First-principles data

formula & space group & functional & result \\
\hline
Cu$_2$Ba$_2$O$_5$ & Pna2$_1$, #33 & r2SCAN & O a-axis RMS displacement at 298 K 0.110 angstrom; rms displacement of O along the b axis at 298 K 0.129 angstrom; r.m.s. amplitude of thermal vibration of O along the c-axis at T = 298 K 0.094 angstrom \\
Cu2ZnSiTe2Se2 & C2 & r2SCAN & Si a-axis RMS displacement at 298 K 0.091 angstrom; rms displacement of Si along the b axis at 298 K 0.092 angstrom; r.m.s. amplitude of thermal vibration of Si along the c-axis at T = 298 K 0.093 angstrom; Te a-axis RMS displacement at 298 K 0.098 angstrom; rms displacement of Te along the b axis at 298 K 0.096 angstrom; r.m.s. amplitude of thermal vibration of Te along the c-axis at T = 298 K 0.097 angstrom \\
MnCoP$_2$O$_7$ & P1, #1 & r²SCAN+U & P a-axis RMS displacement at 298 K 0.064 angstrom; rms displacement of P along the b axis at 298 K 0.068 angstrom; r.m.s. amplitude of thermal vibration of P along the c-axis at T = 298 K 0.069 angstrom; O a-axis RMS displacement at 298 K 0.096 angstrom; rms displacement of O along the b axis at 298 K 0.097 angstrom; r.m.s. amplitude of thermal vibration of O along the c-axis at T = 298 K 0.098 angstrom \\
GaInMgSe$_4$ & I-4, #82 & r²SCAN+rVV10 & r.m.s. amplitude of thermal vibration of Se along the c-axis at T = 298 K 0.116 angstrom; rms displacement of Se perpendicular to c at 298 K 0.116 angstrom \\
AlGa$_3$N$_4$ & Cm, #8 & r2SCAN & N a-axis RMS displacement at 298 K 0.060 angstrom; rms displacement of N along the b axis at 298 K 0.060 angstrom; r.m.s. amplitude of thermal vibration of N along the c-axis at T = 298 K 0.060 angstrom \\
RuFeMg$_2$O$_6$ & R3, #146 & r²SCAN+U & r.m.s. amplitude of thermal vibration of Mg along the c-axis at T = 298 K 0.073 angstrom; rms displacement of Mg perpendicular to c at 298 K 0.069 angstrom; r.m.s. amplitude of thermal vibration of Fe along the c-axis at T = 298 K 0.064 angstrom; rms displacement of Fe perpendicular to c at 298 K 0.063 angstrom; r.m.s. amplitude of thermal vibration of Ru along the c-axis at T = 298 K 0.052 angstrom; rms displacement of Ru perpendicular to c at 298 K 0.052 angstrom \\
InSbS & Cm, #8 & r²SCAN+rVV10 & In a-axis RMS displacement at 298 K 0.122 angstrom; rms displacement of In along the b axis at 298 K 0.110 angstrom; r.m.s. amplitude of thermal vibration of In along the c-axis at T = 298 K 0.132 angstrom; Sb a-axis RMS displacement at 298 K 0.115 angstrom; rms displacement of Sb along the b axis at 298 K 0.109 angstrom; r.m.s. amplitude of thermal vibration of Sb along the c-axis at T = 298 K 0.117 angstrom \\
Cu2MnSnSe2S2 & C2 & r2SCAN & S a-axis RMS displacement at 298 K 0.102 angstrom; rms displacement of S along the b axis at 298 K 0.106 angstrom; r.m.s. amplitude of thermal vibration of S along the c-axis at T = 298 K 0.107 angstrom \\
Rh$_3$CuCa$_2$O$_8$ & Cm, #8 & r2SCAN & Ca a-axis RMS displacement at 298 K 0.093 angstrom; rms displacement of Ca along the b axis at 298 K 0.091 angstrom; r.m.s. amplitude of thermal vibration of Ca along the c-axis at T = 298 K 0.080 angstrom; Cu a-axis RMS displacement at 298 K 0.087 angstrom; rms displacement of Cu along the b axis at 298 K 0.070 angstrom; r.m.s. amplitude of thermal vibration of Cu along the c-axis at T = 298 K 0.100 angstrom \\
SrAg2SiSe4 & I222 & r²SCAN+rVV10 & Si a-axis RMS displacement at 298 K 0.096 angstrom; rms displacement of Si along the b axis at 298 K 0.104 angstrom; r.m.s. amplitude of thermal vibration of Si along the c-axis at T = 298 K 0.106 angstrom; Se a-axis RMS displacement at 298 K 0.110 angstrom; rms displacement of Se along the b axis at 298 K 0.117 angstrom; r.m.s. amplitude of thermal vibration of Se along the c-axis at T = 298 K 0.126 angstrom \\
CdOHCl & P6$_3$mc, #186 & r²SCAN+rVV10 & r.m.s. amplitude of thermal vibration of Cl along the c-axis at T = 298 K 0.120 angstrom; rms displacement of Cl perpendicular to c at 298 K 0.126 angstrom \\
Ga$_2$MnSe$_2$S$_2$ & P1, #1 & r2SCAN & Mn a-axis RMS displacement at 298 K 0.110 angstrom; rms displacement of Mn along the b axis at 298 K 0.110 angstrom; r.m.s. amplitude of thermal vibration of Mn along the c-axis at T = 298 K 0.119 angstrom; Ga a-axis RMS displacement at 298 K 0.106 angstrom; rms displacement of Ga along the b axis at 298 K 0.105 angstrom; r.m.s. amplitude of thermal vibration of Ga along the c-axis at T = 298 K 0.100 angstrom \\
RuScSrO$_6$ & P312, #149 & r2SCAN & r.m.s. amplitude of thermal vibration of Sr along the c-axis at T = 298 K 0.084 angstrom; rms displacement of Sr perpendicular to c at 298 K 0.111 angstrom; r.m.s. amplitude of thermal vibration of Sc along the c-axis at T = 298 K 0.145 angstrom; rms displacement of Sc perpendicular to c at 298 K 0.088 angstrom; r.m.s. amplitude of thermal vibration of Ru along the c-axis at T = 298 K 0.100 angstrom; rms displacement of Ru perpendicular to c at 298 K 0.078 angstrom \\
V2MoSiO6 & P1 & r²SCAN+U & V a-axis RMS displacement at 298 K 0.059 angstrom; rms displacement of V along the b axis at 298 K 0.058 angstrom; r.m.s. amplitude of thermal vibration of V along the c-axis at T = 298 K 0.059 angstrom; Mo a-axis RMS displacement at 298 K 0.054 angstrom; rms displacement of Mo along the b axis at 298 K 0.053 angstrom; r.m.s. amplitude of thermal vibration of Mo along the c-axis at T = 298 K 0.051 angstrom \\
SnZnCuAgTe$_4$ & I-4, #82 & r²SCAN+rVV10 & r.m.s. amplitude of thermal vibration of Ag along the c-axis at T = 298 K 0.175 angstrom; rms displacement of Ag perpendicular to c at 298 K 0.155 angstrom; r.m.s. amplitude of thermal vibration of Cu along the c-axis at T = 298 K 0.136 angstrom; rms displacement of Cu perpendicular to c at 298 K 0.142 angstrom; r.m.s. amplitude of thermal vibration of Zn along the c-axis at T = 298 K 0.133 angstrom; rms displacement of Zn perpendicular to c at 298 K 0.133 angstrom \\
RhCaTeO$_6$ & P312, #149 & r2SCAN & r.m.s. amplitude of thermal vibration of O along the c-axis at T = 298 K 0.089 angstrom; rms displacement of O perpendicular to c at 298 K 0.081 angstrom \\